Simulation summary

amorphous InGaZnO4 of low density (4.75 g/cm³), O atom (of a hydroxyl; neighbours Ga at 1.83 Å (which has 4 O), Zn at 2.01 Å (4 O); H at 0.975 Å; 0.97 Å from the defect) at interstitial H (charge -1; as a hydroxyl; nearest metals Ga at 2.3 Å, Zn at 2.4 Å, In at 2.6 Å, Zn at 2.9 Å and In at 3.0 Å) / r2SCAN (remark: such values missed their lab check; a learned potential made the glass; metals trap two of the electrons, and in HSE06 such forms are almost never as stable as charge +1; the sign means little, as η is near 1) / ¹⁷O quadrupole coupling constant (C_Q): 5.18 MHz / η (EFG): 0.99
amorphous In-Zn oxide (In:Zn = 1:3), O atom (bonded to 4 Zn; 3.25 Å from the defect) at interstitial H (charge -1; as a hydroxyl; nearest metals Zn at 2.2 Å, Zn at 2.4 Å, Zn at 2.4 Å, Zn at 2.4 Å and Zn at 2.4 Å) / r2SCAN (remark: such values missed their lab check; a learned potential made the glass; it may ionize in a larger cell; metals trap two of the electrons, and in HSE06 such forms are almost never as stable as charge +1) / ¹⁷O quadrupole coupling constant (C_Q): 2.00 MHz / η (EFG): 0.69
non-crystalline In–Ga–Zn oxide with [In]:[Ga]:[Zn] = 1:1:2, O atom (bonded to 2 Ga and 1 Zn; to 1 In, 2 Ga and 1 Zn without the defect; 2.57 Å from the defect) at interstitial H (charge +1; as a hydroxyl; nearest metals Zn at 2.3 Å, Zn at 2.6 Å, Zn at 2.6 Å, In at 2.7 Å and In at 2.8 Å) / LAK on r²SCAN geometries (remark: such values missed their lab check; a learned potential made the glass) / ¹⁷O quadrupole coupling constant (C_Q): 4.18 MHz
non-crystalline In–Ga–Zn oxide with [In]:[Ga]:[Zn] = 2:2:1, O atom (bonded to 1 In and 2 Ga at 1.81 to 2.09 Å), defect-free quenched configuration #2 / LAK on r²SCAN geometries (remark: such values missed their lab check; a learned potential made the glass) / ¹⁷O quadrupole coupling constant (C_Q): 4.73 MHz
Ga2O3 in the amorphous state, O atom (bonded to 3 Ga; 2.72 Å from the defect) at an O vacancy holding one H (charge -1; as H on metal; the missing O was bonded to 3 Ga; nearest metals Ga at 1.1 Å, Ga at 1.6 Å, Ga at 2.5 Å, Ga at 3.1 Å and Ga at 3.4 Å) / HSE06 on r²SCAN geometries (remark: such values missed their lab check; a learned potential made the glass; metals trap two of the electrons, and in HSE06 such forms are almost never as stable as charge +1) / ¹⁷O quadrupole coupling constant (C_Q): 6.71 MHz
non-crystalline In–Ga–Zn oxide with [In]:[Ga]:[Zn] = 1:2:1, O atom (bonded to 2 Ga and 1 Zn at 1.83 to 1.90 Å), defect-free quenched configuration #4 / HSE06 on r²SCAN geometries (remark: such values missed their lab check; a learned potential made the glass) / ¹⁷O quadrupole coupling constant (C_Q): 5.77 MHz